FePd(100) on ZnGeP₂(110) | r2SCAN+rVV10 (remark: this method failed a lab check: work of separation) | work of separation 2.11 J m⁻²
BaF₂(110) on FeSe₂(101) | r2SCAN+rVV10 | work of separation 0.242 J m⁻² | shortest interfacial contact distance 3.21 Å | interfacial dipole energy -0.223 eV
Gd₃Ga₅O₁₂(110) on SiC(110) [F4̄3m] | r2SCAN+rVV10 | work of separation 2.51 J m⁻² | shortest interfacial contact distance 1.64 Å | interfacial dipole energy -2.42 eV
Ta(110) on ScPt₃(110) | r2SCAN+rVV10 | work of separation 5.38 J m⁻² | shortest interfacial contact distance 2.57 Å | ΔΦ (Ta relative to ScPt₃) 0.175 eV
NaCl(110) on BiO₂(100) | r2SCAN+rVV10 | work of separation 0.495 J m⁻² | shortest interfacial contact distance 2.21 Å | interfacial dipole energy 2.05 eV
Pt(111) on WS₂(0001) | r2SCAN+rVV10 (remark: this method failed a lab check: work of separation) | work of separation 0.904 J m⁻²
Hg₃AsSe₄I homobilayer | r2SCAN+rVV10 | work of separation 0.307 J m⁻² | tangential stiffness 24.8 GPa/nm | interlayer gap between outermost atomic planes 1.63 Å
CaCO₃(101̄1) on ZnO(112̄0) | r2SCAN+rVV10 | work of separation 0.797 J m⁻² | shortest interfacial contact distance 1.99 Å | interfacial dipole energy -0.882 eV
P63/mmc AuSn(10-10) on Pm-3m BaSnO3(110), fit 2 | r2SCAN+rVV10 (remark: this method failed a lab check: work of separation) | work of separation 1.13 J m⁻²
ZnO(101̄0) on ZnF₂(110) | r2SCAN+rVV10 | work of separation 1.15 J m⁻² | shortest interfacial contact distance 1.95 Å | interfacial dipole energy -0.931 eV
Ag(100) on KZnF₃(100) | r2SCAN+rVV10 (remark: this method failed a lab check: work of separation) | work of separation 0.787 J m⁻²
MnGa(001) on NaCl(100) | r2SCAN+rVV10 (remark: this method failed a lab check: work of separation) | work of separation 0.326 J m⁻²
Cmcm TiSi2(010) on F-43m InAs(110) | r2SCAN+rVV10 (remark: this method failed a lab check: work of separation) | work of separation 1.56 J m⁻²
R-3c Ga2O3(0001) on F-43m BN(111)B | r2SCAN+rVV10 | work of separation 2.84 J m⁻² | shortest interfacial contact distance 1.38 Å | interfacial dipole energy -2.69 eV
WO₃(001) on Cs₂TeBr₆(100) | r2SCAN+rVV10 | work of separation 0.163 J m⁻² | shortest interfacial contact distance 3.13 Å | interfacial dipole energy 0.853 eV
LaOF(001) on YSF(101̄0), coincidence cell 2 | r2SCAN+rVV10 | work of separation 1.31 J m⁻² | shortest interfacial contact distance 2.12 Å | interfacial dipole energy -0.536 eV